Calculated properties

With r2SCAN+rVV10, we obtain for La4Cu2O (I4/mmm) a magnetic moment per atom of 0.00 μB/atom.
With r²SCAN, we obtain for Ca3Pt4Cd8 (Fm-3m) a magnetic moment per atom of 0.00 μB/atom.
Calculations on T2-MgAl2C2 (P-3m1) with r²SCAN yield a magnetic moment per atom of 0.00 μB/atom.
With r²SCAN, we obtain for La3Ni2Si3 (Cmcm) a magnetic moment per atom of 0.00 μB/atom.
With r²SCAN, we obtain for Fe5Co4 (I4/mmm) a magnetic moment per atom of 2.39 μB/atom.
With HSE06, we obtain for ordered HgGeAs0.5P1.5 (C2) a magnetic moment per atom of 0.00 μB/atom.
With r²SCAN, we obtain for TlP5 (Pmc21) a magnetic moment per atom of 0.00 μB/atom.
Calculations on FeOsSi2 (P21) with r²SCAN yield a magnetic moment per atom of 0.50 μB/atom.
Calculations on wurtzite GaN (P63mc) with r2SCAN+rVV10 yield a magnetic moment per atom of 0.00 μB/atom.
With HSE06+D3, we obtain for HgZnSeS (R3m) a magnetic moment per atom of 0.00 μB/atom.
With r²SCAN, we obtain for AcN (P63mc) a magnetic moment per atom of 0.00 μB/atom.
With r2SCANh, we obtain for CdAlSbTe (Pca21) a magnetic moment per atom of 0.00 μB/atom.
Calculations on Sr2ZnSbP (P-6m2) with r²SCAN yield a magnetic moment per atom of 0.00 μB/atom.
Calculations on Ba2CuO3 (Immm) with r2SCAN+rVV10 yield a magnetic moment per atom of 0.00 μB/atom.
Calculations on PbCr4S8 (F-43m) with r²SCAN (remark: the magnetic order is undecided) yield a magnetic moment per atom of 0.90 μB/atom.
Calculations on Rb3In2Sb2 (Immm) with r2SCAN+rVV10 yield a magnetic moment per atom of 0.00 μB/atom.
With r²SCAN, we obtain for Ca3MgO4 (Cmmm) a magnetic moment per atom of 0.00 μB/atom.
Calculations on NaTl-type NaIn with r²SCAN yield a magnetic moment per atom of 0.00 μB/atom.
Calculations on KLiSi2O5 (P21) with r²SCAN yield a magnetic moment per atom of 0.00 μB/atom.
With r²SCAN, we obtain for Y3IrO6 (R-3) a magnetic moment per atom of 0.00 μB/atom.
Calculations on Au3Al (Pmmn) with r²SCAN yield a magnetic moment per atom of 0.00 μB/atom.
With r²SCAN, we obtain for Sc4Cu3Zn (P4/mmm) a magnetic moment per atom of 0.00 μB/atom.
Calculations on As16S17 (P2) with r2SCAN+rVV10 yield a magnetic moment per atom of 0.00 μB/atom.
Calculations on Cu2TiTe3 (C2/m) with PBEsol yield a magnetic moment per atom of 0.00 μB/atom.
With r²SCAN, we obtain for Cs6VF12 (R-3) (remark: the magnetic order is undecided) a magnetic moment per atom of 0.05 μB/atom.
Calculations on InNbO3 (Fd-3m) with HSE06 yield a magnetic moment per atom of 0.00 μB/atom.
With r²SCAN, we obtain for MnFeGa2 (P4/mmm) a magnetic moment per atom of 0.00 μB/atom.
Calculations on RuRh2 (I4/mmm) with r²SCAN yield a magnetic moment per atom of 0.00 μB/atom.
Calculations on orthorhombic CaVO3 with r²SCAN (remark: the magnetic order is undecided) yield a magnetic moment per atom of 0.20 μB/atom.
Calculations on Sb3Te2 (P-3m1) with r2SCAN+rVV10 yield a magnetic moment per atom of 0.00 μB/atom.
Calculations on Bi3Se2S (P-3m1) with r2SCAN+rVV10 yield a magnetic moment per atom of 0.00 μB/atom.
Calculations on Ho2W2C3 (C2/m) with r²SCAN (remark: 4f moments left out) yield a magnetic moment per atom of 0.00 μB/atom.